Calculated properties

r2SCAN ΔSCF on r2SCAN+rVV10 geometries run on bare Ir(111) surface, C atom (in C2H5; bonded to 2 H and C, and to Ir of the surface; one of 2 alike) of reacted GaEt3 (split into C2H5Ga (on Ir) and 2 × C2H5 (on Ir)), coverage 0.98 per nm² (remark: not checked against measurements; other products may be lower) finished: core-level C 1s binding-energy shift (relative to C bonded to 2 H, C and Ga in gaseous GaEt3, after adding the adsorbate-free surface's work function) = -0.96 eV, initial-state part of the C 1s shift (relative to C bonded to 2 H, C and Ga in gaseous GaEt3, after adding the adsorbate-free surface's work function) = 1.70 eV, final-state (screening) part of the C 1s shift (relative to C bonded to 2 H, C and Ga in gaseous GaEt3, after adding the adsorbate-free surface's work function) = -2.66 eV
r2SCAN run on copper(I) iodide (CuI) (F-43m), in tension along [110], other stresses relaxed finished: minimum phonon frequency over q-points commensurate with a small supercell at a tensile strain of 10% (excluding acoustic modes at Γ, imaginary given as negative) = 1.11 THz, minimum phonon frequency over q-points commensurate with a small supercell at a tensile strain of 15% (excluding acoustic modes at Γ, imaginary given as negative) = 0.74 THz
PBEsol run on zinc-blende InP (F-43m), Be migration by the interstitial mechanism, path: the lowest for long-range travel, charge +2 (remark: a rival form or path lies close; the same calculation in r2SCAN missed its lab check) finished: ΔVm (> 0 if the migration barrier rises under compression) = -2.0 Å^3, strain derivative of the migration barrier for biaxial strain in the (001) plane (tensile positive), minimum over orientations = 7 meV/%, highest slope of migration energy vs. tensile biaxial strain in the (001) plane among hop orientations = 8 meV/%, min. dE_m/dε over orientations (uniaxial stress ∥ [110], tensile ε > 0) = -22 meV/%, largest (most positive) strain coefficient of the migration energy among orientations, under uniaxial tension along [110] = 29 meV/%
HSE06 on r2SCAN+rVV10 geometries run on P42/nmc tetragonal ZrO₂, Al on 12.5% of cation sites, compensating O vacancies on 3.12% of O sites, clamped to the polar phase's (111) plane at +2% biaxial strain, in its own lowest orientation, one quasi-random Zr28Al4O62 cell (remark: not checked against measurements; the tetragonal cell is distorted, and is tetragonal only on average) finished: calculated VBM–CBM gap (counting any defect levels) = 5.4 eV
ωB97M-V//r2SCAN+rVV10 run on CO₂ adsorbed on bare bixbyite-structured Y₂O₃(111), coverage 0.52 per nm², intact finished: E_slab+ads − E_slab − E_ads,free = -1.75 eV
r2SCAN run on beta-gallium oxide, aluminum-on-gallium substitution adjacent to interstitial oxygen, charge 0, at a 6-fold site of Ga and a 3-fold site of O, C1 symmetry, atom: the defect's Al, with 6 O as neighbours finished: on-site IFC along the stiffest principal axis (rest of the lattice fixed) = 25.4 eV/Å², on-site IFC (intermediate axis, other atoms fixed) = 18.2 eV/Å², smallest eigenvalue of the on-site force-constant matrix with all other atoms held fixed = 15.2 eV/Å²
optB88-vdW//rev-vdW-DF2 run on AlH3(N(CH3)3) adsorbed on Al/Sc-terminated Al3Sc(111) precovered with 2.5 (MeCp) per nm², 2.03 nm² cell (remark: the same calculation in rev-vdW-DF2 missed its lab check on clean surfaces; the surface itself rearranges; the layer rearranges into a higher form than its reference, and a lower one may exist; it may split as it lands; may include a further rebuilding of the surface) finished: chemisorption or physisorption energy (negative if bound) = -0.98 eV
r2SCAN on HSE06 geometries run on aluminum nitride (AlN), chromium-on-aluminum substitution, charge 0, spin 3/2, about Cs symmetry, nucleus: Al with 4 N at 1.88 to 1.89 Å, 3.05 Å from the atom with the most spin (remark: the isotropic part lacks core polarization) finished: a_iso(²⁷Al) = 5.76 MHz, ²⁷Al anisotropic hyperfine constant b (A∥ = a + 2b) = 0.79 MHz
B3LYP-D4/C-PCM run on TS2 of the aqueous SiH(GeH₃)₂-OH + F⁻ reaction (Si–O cleavage, cluster model of SiGe), 3 further explicit waters, etchant at 1 mol/L, associative path; at this point: Si-O breaks and 2 H transfers finished: distance between the central Si and the leaving O = 2.489 angstrom, unsigned wavenumber of the imaginary mode = 734 cm^-1
r2SCAN+rVV10//rev-vdW-DF2 run on reaction Mo(C6H6)* → Mo(cyclo[CCHCHCHCHCH])* + H* on Si-terminated Mo3Si(110) precovered with 17.7 Si per nm², 1.35 nm² cell (remark: the same calculation in rev-vdW-DF2 missed its lab check on clean surfaces' barriers; the barrier may be far too high, as the path may not begin at the reactant's lowest pose; the surface itself rearranges; the search may have missed a lower arrangement of the layer; the barrier may be too low, as DFT didn't follow the whole path; it binds differently on the clean surface) finished: change in transition-state energy from the clean surface, with both energies relative to the gas = 0.12 eV
PBE0-D3(BJ)//ωB97X-D3(BJ) run on the gas-phase protolysis SiCl(CH3)3 + HBr → SiBr(CH3)3 + HCl (remark: the same calculation in ωB97M-V missed its lab check on activation energies) finished: 298 K activation enthalpy for the singlet channel measured from the separated-reactant asymptote = 129.7 kJ mol⁻¹
binary-encounter-Bethe (BEB) theory on Hartree-Fock orbitals with an ωB97M-V threshold run on gaseous SbMe2(NiPr2), name: (diisopropylamido)dimethylantimony (remark: not checked against measurements) finished: total electron-impact ionization cross section at 8 eV = 0.135 Å², total electron-impact ionization cross section at 10 eV = 0.917 Å², total electron-impact ionization cross section at 12 eV = 1.91 Å², total electron-impact ionization cross section at 15 eV = 4.29 Å², total electron-impact ionization cross section at 20 eV = 10.7 Å², total electron-impact ionization cross section at 30 eV = 19.9 Å²
ωB97X-D3(BJ) run on post-reactive complex for ReCl₅ + Zn(C₂H₅)₂ → Re(C₂H₅)Cl₄ + Zn(C₂H₅)Cl (ligand exchange, gas phase), triplet finished: Cl–Zn Mayer bond order (shorter extra bond linking the reactants) = 0.43, Cl–Zn bond length for the longer additional bond between the two reactants = 2.51 angstrom, Cl-Zn Mayer bond index for the longer of the additional bonds between the reactant fragments = 0.33, total Hirshfeld charge of the reactant 1 fragment = -0.37 e, integrated spin density on the atoms of reactant 1 = 1.99
HISS + one-dimensional multiphonon theory with HSE06 coupling run on IGZO (InGaZnO₄) (P2/m), hafnium-on-indium substitution adjacent to interstitial oxygen, with its cations ordered, on the In site with 6 O neighbours at a mean 2.19 Å, net spin 1 μB at charge +2 and 0 μB at charge +1 (remark: other routes probably dominate; such values missed their lab check badly, and real capture can be far faster) finished: electron capture cross section by direct multiphonon emission at 300 K for the defect in charge state +2 = 2.7e-21 cm²
r2SCAN+rVV10 run on polar Pca2₁ phase of HfO₂ with 6.25 cat.% Y and compensating vacancies on 1.56% of O sites, (111) film at 0% biaxial strain, one quasi-random Hf30Y2O63 cell, uniform polarization reversal with the polar and spacer layers swapping roles (remark: this method missed its lab check; real films switch at far lower fields) finished: intrinsic switching field from the maximum slope of the energy path, forward = 15.0 MV/cm, theoretical intrinsic coercivity from the steepest slope of the polarization-reversal path, backward = 12.1 MV/cm
r2SCAN+rVV10 run on α-cristobalite SiO2(101) with 4.9 NH2 per nm², etch step (*O)2Si(OH)2 + H2O(g) → (*O)Si(OH)3 + *OH (H2O breaking the Si-O back bond, with a neighbouring group of the surface as the proton's relay; once the site has reacted with 1 H2O), 1.63 nm² cell (remark: the surface is metastable, as it has a lower form) finished: vacuum-referenced highest occupied eigenvalue of the slab prior to the step = -6.30 eV, pre-reaction lowest unoccupied energy level of the slab with respect to vacuum = -0.76 eV, outward dipole moment of the cell with the products adsorbed, relative to the unreacted surface = -0.13 e Å